Calculations on the reaction Mo(C6H6)2 → C12H11Mo* + H* (by C-H scission) on bare W(110) (1.13 nm² cell, gas at 10 Pa) with transition-state theory on rev-vdW-DF2//r2SCAN+rVV10 (remark: this method missed its lab check on sticking probabilities; a structure isn't fully relaxed; crowded by its periodic images) yield a log10 of the reaction probability per surface collision at 250 °C of 0.0.
With transition-state theory on r2SCAN+rVV10, we obtain for the reaction O-H* + Mo(NMe2)4 → O-Mo(NMe2)3* + HNMe2 (Mo(NMe2)4 = tetrakis(dimethylamido)molybdenum) on amorphous SiO2 surface bearing 4.1 OH groups per nm² (1.45 nm² supercell, gas pressure 10 Pa) (remark: this method missed its lab check on sticking probabilities; an upper limit; no saddle was found; one patch of a glass that a learned potential made; the slab has a lower form) a log10 of the reaction probability per surface collision at 250 °C of 0.0.
Calculations on the reaction O-H* + WF6 → O-WF5* + HF on amorphous-like RuO2 layer on Ru(0001) with 3.8 surface OH per nm² (modelling Ru's native oxide) (1.57 nm² supercell, gas pressure 10 Pa) with transition-state theory on rev-vdW-DF2//r2SCAN+rVV10 (remark: this method missed its lab check on sticking probabilities; a lower path may exist; its electronic state is in doubt; one patch of a glass that a learned potential made; with estimated vibrations) yield a log10 of the reaction probability per surface collision at 250 °C of -4.7.
Calculations on the reaction C4H12NSi* + H2O → C4H13NOSi + H* at a full inhibitor layer of bis(dimethylamino)dimethylsilane (bound by SiMe2(NMe2)2 → SiC4H12N* + C2H6N*; 1.1 per nm²) on pristine (100) surface of TiN (1.78 nm² supercell, gas pressure 10 Pa) with transition-state theory on r2SCAN+rVV10 (remark: this method missed its lab check on layers' densities and losses; from a constrained structure, not a true saddle; its electronic state is in doubt; with estimated vibrations) yield a log10 of the reaction probability per surface collision at 250 °C of -19.4.
Calculations on the reaction [C4H10O3P]* + Mo(CO)6 → [C4H10O3P]Mo(CO)5* + CO at a full inhibitor layer of butylphosphonic acid (bound by BuPO3H2 → PC4H10O3* + ½ H2; 5.9 per nm²) on bare Mo(110) (1.54 nm² cell, gas at 10 Pa) with transition-state theory on rev-vdW-DF2//r2SCAN+rVV10 (remark: not checked against measurements; from a constrained structure, not a true saddle; with estimated vibrations) yield a log10 of the reaction probability per surface collision at 250 °C of -65.1.
With transition-state theory on rev-vdW-DF2//r2SCAN+rVV10, we obtain for the reaction Mo(C6H6)2 → Mo(C6H6)* + C6H6 on hydroxylated monoclinic ZrO2(-111), with 4.5 bridging OH per nm² (1.33 nm² cell, gas at 10 Pa) (remark: this method missed its lab check on sticking probabilities; a lower path may exist; a structure isn't fully relaxed; from a constrained structure, not a true saddle; with estimated vibrations) a log10 of the reaction probability per surface collision at 250 °C of -19.6.